Calculated properties

At the r2SCAN+rVV10 level, B in place of Al at the 180° domain wall on (21-30) in wurtzite AlN (an IDB* with a kink every 2½ cells, whose step moves those kinks, charge 0, one defect per 123 Å² of wall) shows a d_min(B) at the lowest-energy domain-wall site of 1.64 angstrom, a Bader charge of B at its most stable site at the domain wall of 2.20 e, a distance from B to its nearest bonded neighbor in the preferred domain of 1.66 angstrom and a B Bader charge in the more stable domain of 2.18 e. According to scalar-relativistic r2SCAN, an isolated pair of neutral B and Ba atoms (lowest electronic state found, relative to the separate atoms) (remark: not checked against measurements) has an interaction energy at a separation of 0.15 Å of 9150.0 eV, an interaction energy at a separation of 0.2 Å of 5305.4 eV, an interaction energy at a separation of 0.25 Å of 3292.3 eV, an interaction energy at a separation of 0.3 Å of 2170.5 eV, an interaction energy at a separation of 0.35 Å of 1512.5 eV and an interaction energy at a separation of 0.4 Å of 1098.4 eV. At the DFT (r2SCAN) level, an O vacancy holding one H in amorphous In-Ga oxide (In:Ga = 1:5) (charge +1, with H bonded to Ga at 1.69 Å, In at 1.98 Å, and 2.54 Å from the nearest O) (remark: a learned potential made the glass; this method's wavenumbers just missed their lab check) shows a maximum harmonic vibrational wavenumber of H of 1601 cm⁻¹ and a Bader net charge on hydrogen of -0.47 e. At the RPBE//rev-vdW-DF2 level, NH2NH on the (111) surface of rhodium precovered with 7.9 NH species per nm² (periodic surface cell of 1.01 square nanometres) (remark: the same calculation in rev-vdW-DF2 missed its lab check on clean surfaces) shows a formation energy relative to NH3(g) and H2(g) of 3.43 eV and a shift in adsorption energy vs. the clean surface (positive if weaker) of 1.92 eV. At the r2SCAN+rVV10 level, the reaction [C2H3O2]* + MoOCl4 → Cl* + [C2H3O2]MoOCl3* at a full inhibitor layer of acetic acid (bound by AcOH + OH* → C2H3O2* + H2O; 5.4 per nm²), less one molecule per cell, on amorphous Al2O3 surface with an OH density of 7.2 nm⁻² (1.11 nm² periodic slab model) (remark: one patch of a glass that a learned potential made; the reference layer relaxed to a lower form; the slab has a lower form) shows a transition-state Bader charge of the reacting Al atom of 2.57 e, a transition-state Bader charge of the reacting O atom of -1.29 e, a transition-state Bader charge of the reacting Mo atom of 2.43 e and a transition-state Bader charge of the reacting Cl atom of -0.65 e. At the DFT (r2SCAN) level, Hf0.5Zr0.5O2 (polar orthorhombic Pca2₁) doped with Y on 6.25% of the cation sublattice and charge-balanced by vacancies on 1.56% of O sites ((111) film, in-plane biaxial strain -2%, a single quasi-random Hf15Zr15Y2O63 configuration, best (lowest) unconstrained path found for reversing P in 32 f.u.) (remark: not checked against measurements) shows an activation barrier for ferroelectric switching of 34.2 meV per formula unit. At the binary-encounter-Bethe (BEB) theory on Hartree-Fock orbitals with an ωB97M-V threshold level, gaseous GeCl2I (name: dichloroiodogermyl radical) (remark: not checked against measurements) shows a Maxwellian EII rate coefficient at kT_e = 2 eV of 4.2e-16 m³/s, a Maxwellian EII rate coefficient at kT_e = 3 eV of 3.5e-15 m³/s, a Maxwellian EII rate coefficient at kT_e = 5 eV of 2.2e-14 m³/s and a Maxwellian EII rate coefficient at kT_e = 10 eV of 1.1e-13 m³/s. At the scalar-relativistic PBE0 level, an isolated pair of neutral Tc and Bi atoms (lowest electronic state found, head-on collision, by centre-of-mass energy) (remark: not checked against measurements; lacks spin-orbit coupling, which matters here) shows a r_min at 1 eV of 2.064 angstrom, a r_min at 3 eV of 1.968 angstrom, a r_min at 10 eV of 1.791 angstrom, a r_min at 30 eV of 1.563 angstrom and a r_min at 100 eV of 1.270 angstrom. According to ωB97X-D3(BJ), gaseous RuF3⁻ (quintet, anion of: ruthenium trifluoride) has a mode 1 harmonic frequency (6 modes sorted low to high) of 58 cm⁻¹, a mode 2 harmonic frequency (6 modes sorted low to high) of 61 cm⁻¹, a mode 3 harmonic frequency (6 modes sorted low to high) of 121 cm⁻¹, a mode 4 harmonic frequency (6 modes sorted low to high) of 461 cm⁻¹, a mode 5 harmonic frequency (6 modes sorted low to high) of 464 cm⁻¹ and a mode 6 harmonic frequency (6 modes sorted low to high) of 482 cm⁻¹. At the DFT (r2SCAN) level, oxygen vacancy in 2:1:2 amorphous In-Ga-Zn oxide (In:Ga:Zn cation ratio) (independent structural model 6 with 161 atoms) (remark: a learned potential made the glass; not checked against measurements) shows an all-O-site mean energy relative to the global minimum found, q = +2, each site only locally optimized of 1.93 eV and a standard deviation of the energy over all oxygen sites, charge +2, each only locally relaxed of 0.77 eV. According to DFT (r2SCAN), Cu_Ir at the (111) CTB in iridium in Fm-3m, #225 has a Bader charge of Cu at the site nearest the fault plane of 0.39 e, a nearest-neighbour distance of Cu at the site closest to the fault plane of 2.717 angstrom, a QTAIM charge of Cu at a site remote from the fault of 0.40 e, a dNN(Cu) far from the fault of 2.711 angstrom and a V_rel (far from the fault) of -1.9 Å3. According to r2SCAN+rVV10//rev-vdW-DF2, the (20-21) facet of vanadium disilicide in P6222, #180 (outer planes as cut: VSi2/VSi2/Si/VSi at depths of 0.0/0.6/1.2/1.3 Å) (remark: not checked against measurements) has a surface energy γ of 2.71 J m⁻².